| compound | symmetry | functional | calculated band gap [eV] |
|---|---|---|---|
| CsHfVO5 | Pna21 | DFT-HSE06 | 4.4 |
| Mg2Al2O5 | C2/m | DFT-HSE06 | 6.0 |
| Li17In21O40 | P1 | DFT-HSE06 | 3.1 |
| Sr3Ca3Mn5TiO18 | I-4 | r2SCAN+U | 1.0 |
| Ag4TeSe5 | I4/m | DFT-HSE06 | 0.0 |
| LiYTe2 | R-3m | DFT-r2SCAN | 1.4 |
| GeSi35C36 | P3m1 | DD-r2SCANH with spin-orbit coupling | 3.5 |
| Ag8MnIn7Te12Se3I | P1 | DFT-HSE06 | 1.1 |
| Gd13Bi3O24 | Pm | DFT-r2SCAN | 3.0 |
| Ag3Al5S9 | P21 | DD-r2SCANH with spin-orbit coupling | 3.7 |
| Ra2InSb2F | P212121 | DFT-HSE06 | 1.5 |
| SbSe2 | C2/m | G0W0 with spin-orbit coupling | 1.4 |
| KNa2Cu2AgP2 | P2/c | DD-r2SCANH with spin-orbit coupling | 1.2 |
| KY3S5 | Cmcm | DFT-HSE06 | 1.8 |
| AgNpO4 | P21/c | DFT-HSE06 | 2.5 |
| Ni2PtCu2Al5 | P4/mmm | DFT-r2SCAN | 0.0 |
| GaAl2Se3 | C2/c | G0W0 with spin-orbit coupling | 2.5 |
| ZrMoN2 | Pnma | DFT-r2SCAN | 0.0 |
| SrCu2SnSe4 | Ama2 | HSEsol | 1.5 |
| alpha-Zn2V2O7 | C2/c | DFT-HSE06 | 4.0 |
| NaNi34Zn23GaGe5 | Cmmm | DFT-r2SCAN | 0.0 |
| HgBeTe2 | P42/m | r2SCAN+rVV10 | 1.7 |
| Ba9Bi2Te6 | Cmcm | DFT-HSE06 | 1.2 |
| GdVO4 | I41/amd | DFT-HSE06 | 4.6 |
| Cu2ReBr6 | P21/c | DFT-HSE06 | 1.8 |
| Pa2CBr | R-3m | r2SCAN+rVV10 | 0.0 |
| Li3InGeSe5 | Pna21 | DFT-HSE06 | 2.8 |
| NaLi5MgTe4 | R3m | DFT-HSE06 | 2.0 |
| Ba2Sr3CaMg2Si4O16 | P3m1 | DFT-HSE06 | 6.7 |
| Zn5TeS4 | I-4 | DFT-HSE06 | 3.0 |
| In7As5Te3 | P3m1 | DFT-HSE06 | 0.9 |
| Sc4ZrNb5InC8 | P2/m | DFT-r2SCAN | 0.0 |